DFT results

When an In atom (bonded to 5 O; 3.78 Å from the defect) at an O vacancy holding one H (charge +1; as H on metal; the missing O was bonded to 2 In and 1 Ga; nearest metals Ga at 1.8 Å, In at 2.3 Å, In at 2.4 Å, Ga at 3.3 Å and Zn at 3.4 Å) in a-InGaZnO₄ (low density, 4.75 g/cc) is calculated with LAK on r2SCAN geometries (remark: such values missed their lab check, which had only other elements; a learned potential made the glass), the quadrupole coupling C_Q of ¹¹⁵In is 285 MHz.